Simulation summary

Calculations on the TaI5 + AlI2 → TaI4 + AlI3 reaction with all species adsorbed on Al-terminated Al3Ta(110) with optB88-vdW//rev-vdW-DF2 (remark: the same calculation in rev-vdW-DF2 missed its lab check; the top lies below the separated reactants or products) yield a reaction barrier referenced to the separately adsorbed reactants of -0.10 eV.
With RPBE//rev-vdW-DF2, we obtain for the reaction NH3* + F* → NH2* + HF* on Ru(0001) precovered with 5.9 N per nm² (cell cross-section 1.02 nm^2) a reaction barrier referenced to the separately adsorbed reactants of 1.25 eV, an Ea of the reverse step, with the products adsorbed apart as the reference of 0.51 eV and a coverage-induced shift of the transition-state energy from its clean-surface value, both relative to the gas phase of 0.38 eV.
Calculations on c-[CCH2CH2CHCHCH2CH2CH]* + O* → c-[CCH2CH2CCHCH2CH2CH]* + OH* on Ir(211) with optB88-vdW//rev-vdW-DF2 (remark: the same calculation in rev-vdW-DF2 missed its lab check) yield a reaction barrier referenced to the separately adsorbed reactants of 1.73 eV.
With optB88-vdW//rev-vdW-DF2, we obtain for CHCHCCHC* + O* → CCHCCHC* + OH* on Ni(111) (remark: the same calculation in rev-vdW-DF2 missed its lab check) a reaction barrier referenced to the separately adsorbed reactants of 1.61 eV.
With RPBE//rev-vdW-DF2, we obtain for the step *Mo(acac)3 + *O → *Mo(CH3C(O)CC(CH3)O)(acac)2 + *OH on the (110) facet of molybdenum (acac: acetylacetonate) (remark: the barrier may be too low, as DFT didn't follow the whole path) a reaction barrier referenced to the separately adsorbed reactants of 1.80 eV.
Calculations on the surface reaction between Al(CH3)3Cl* and Rh(PF3)2* giving Rh(CH3)(PF3)2* and Al(CH3)2Cl* on rhodium (211) with RPBE//rev-vdW-DF2 (remark: a pose with a barely broken bond is lower; only an estimate, as no saddle converged) yield a reaction barrier referenced to the separately adsorbed reactants of 1.56 eV.
With RPBE//rev-vdW-DF2, we obtain for the reaction tmeda* + O* → CH3N(CH3)CH2CHN(CH3)CH3* + OH* on Co(0001) (tmeda: tetramethylethylenediamine) (remark: a lower path, on which other bonds change too, may exist) a reaction barrier referenced to the separately adsorbed reactants of 1.60 eV.
Calculations on C2H5* + O* → C2H4* + OH* on Pt(111) with r2SCAN+rVV10//rev-vdW-DF2 (remark: the same calculation in rev-vdW-DF2 missed its lab check) yield a reaction barrier referenced to the separately adsorbed reactants of 1.24 eV.
Calculations on the reaction Ti(CH3)Cl3* + AlI2* → Ti(CH3)Cl2* + AlClI2* on Al-terminated γ-TiAl(110) with r2SCAN+rVV10//rev-vdW-DF2 (remark: the same calculation in rev-vdW-DF2 missed its lab check; the energy of spin polarization is rev-vdW-DF2's; the slab's lower magnetic state isn't used) yield a reaction barrier referenced to the separately adsorbed reactants of 0.50 eV.
With r2SCAN+rVV10//rev-vdW-DF2, we obtain for the reaction of adsorbed H2 with adsorbed Cl to give adsorbed HCl and adsorbed H on the Si-terminated (110) surface of Mo3Si (remark: the same calculation in rev-vdW-DF2 missed its lab check) a reaction barrier referenced to the separately adsorbed reactants of 1.12 eV.
Calculations on the elementary step MoF6* + SiI3* → MoF5* + SiFI3* on Si-terminated tetragonal MoSi2(112) with rev-vdW-DF2 (remark: this method missed its lab check; only an estimate, as no saddle converged; further bonds break past the saddle) yield a reaction barrier referenced to the separately adsorbed reactants of 1.31 eV.
Calculations on the reaction CoCl2* + SiCl3* → CoCl* + SiCl4* on Co/Si-terminated CoSi(100) with RPBE//rev-vdW-DF2 yield a reaction barrier referenced to the separately adsorbed reactants of 1.30 eV.
Calculations on WBr2* + H* → WBr* + HBr* on W(110) with RPBE//rev-vdW-DF2 (remark: probably too high; only an estimate, as no saddle converged) yield a reaction barrier referenced to the separately adsorbed reactants of 2.35 eV.
With RPBE//rev-vdW-DF2, we obtain for the elementary step AlH3* + ScBr3* → AlH3Br* + ScBr2* on Al/Sc-terminated Al3Sc(111) (remark: the saddle is only one stage's, and another may be higher; DFT didn't follow the whole path; the top lies below the separated reactants or products) a reaction barrier referenced to the separately adsorbed reactants of 0.58 eV.